RhPt2ZnO6 (space group Cmmm), Cu_{Pt}, 1/6 substitution
functional: PBEsol
remark: doubtful
substitution energy: 0.43 eV